First-principles data

DFT (r2SCAN) gives Pa2Pt4BeSi3 [P-4m2] an ε2 at 3 eV excluding the intraband (Drude) term of 9.3 and an ε2 at 5 eV excluding the intraband (Drude) term of 11.

DFT (r2SCAN) predicts that MnFe3Rh4 [P4/mmm] has an ε2 at 0.5 eV excluding the intraband (Drude) term of 6.6, an ε2 at 0.75 eV excluding the intraband (Drude) term of 15, an ε2 at 1 eV excluding the intraband (Drude) term of 22, an ε2 at 1.25 eV excluding the intraband (Drude) term of 23, an ε2 at 1.5 eV excluding the intraband (Drude) term of 27 and an ε2 at 2 eV excluding the intraband (Drude) term of 31.

DFT (r2SCAN) predicts that ZnGa2Al9 [P4/mmm] has an ε2 at 0.5 eV excluding the intraband (Drude) term of 210, an ε2 at 0.75 eV excluding the intraband (Drude) term of 90, an ε2 at 1 eV excluding the intraband (Drude) term of 33, an ε2 at 1.25 eV excluding the intraband (Drude) term of 18, an ε2 at 1.5 eV excluding the intraband (Drude) term of 22 and an ε2 at 2 eV excluding the intraband (Drude) term of 31.

r2SCAN+rVV10 gives Ba3Ge2Te6 [I4/mmm] an ε2 at 0.5 eV excluding the intraband (Drude) term of 6.5, an ε2 at 0.75 eV excluding the intraband (Drude) term of 4.3, an ε2 at 1 eV excluding the intraband (Drude) term of 2.8, an ε2 at 1.25 eV excluding the intraband (Drude) term of 3.0, an ε2 at 1.5 eV excluding the intraband (Drude) term of 4.8 and an ε2 at 2 eV excluding the intraband (Drude) term of 2.6.

DFT (r2SCAN) predicts that YAgGa2Al2 [P-3m1] has an ε2 at 3 eV excluding the intraband (Drude) term of 22 and an ε2 at 5 eV excluding the intraband (Drude) term of 7.1.

DFT (r2SCAN) gives Sc2CuAuC [P4/mmm] an ε2 at 3 eV excluding the intraband (Drude) term of 8.0 and an ε2 at 5 eV excluding the intraband (Drude) term of 6.8.

DFT (r2SCAN) predicts that YMg9Pd3 [C2/m] has an ε2 at 0.5 eV excluding the intraband (Drude) term of 165, an ε2 at 0.75 eV excluding the intraband (Drude) term of 74, an ε2 at 1 eV excluding the intraband (Drude) term of 37, an ε2 at 1.25 eV excluding the intraband (Drude) term of 22, an ε2 at 1.5 eV excluding the intraband (Drude) term of 14 and an ε2 at 2 eV excluding the intraband (Drude) term of 9.6.

DFT (r2SCAN) gives CaCo4P2 [P42/mnm] an ε2 at 0.5 eV excluding the intraband (Drude) term of 53, an ε2 at 0.75 eV excluding the intraband (Drude) term of 40, an ε2 at 1 eV excluding the intraband (Drude) term of 42, an ε2 at 1.25 eV excluding the intraband (Drude) term of 36, an ε2 at 1.5 eV excluding the intraband (Drude) term of 32 and an ε2 at 2 eV excluding the intraband (Drude) term of 19.